monoclinic Ti2Mo3Si4 (P2_1/c) | PET-OMAD-S (machine-learned potential) | enthalpy of formation: -0.64 eV/atom
Na2PtC6N6 (P-31m) | SevenNet-l3i5+D3(BJ) (machine-learned potential) | enthalpy of formation: 0.00 eV/atom
monoclinic ordered Mg0.25Cd0.5Zn0.25O (Cm) | LDA (remark: doubtful: it includes the strain energy of another functional's geometry) | enthalpy of formation: -1.75 eV/atom
trigonal Pt3Ag2 (P-3m1) | PBEsol | enthalpy of formation: -0.01 eV/atom
BaSrPdAg (F-43m) | PBEsol | enthalpy of formation: -0.33 eV/atom
tetragonal Ni3AgAl4 (P4/mmm) | LDA (remark: doubtful: it includes the strain energy of another functional's geometry) | enthalpy of formation: -0.54 eV/atom
Ba8La (I4/mmm) | MACE-MPA-0 (machine-learned potential) | enthalpy of formation: 0.08 eV/atom
cubic HfFe5 (F-43m) | LDA (remark: doubtful: it includes the strain energy of another functional's geometry) | enthalpy of formation: -0.12 eV/atom
Ta3Se12I (P4/mnc) | PBEsol | enthalpy of formation: -0.55 eV/atom
hexagonal TaNb6C2N5 (P-6m2) | r2SCAN | enthalpy of formation: -1.05 eV/atom
triclinic ordered Si0.625Ge0.375O2 (P1) | PBEsol | enthalpy of formation: -2.40 eV/atom
Au3Ga2Al (Pmmn) | MACE-MPA-0 (machine-learned potential) | enthalpy of formation: -0.26 eV/atom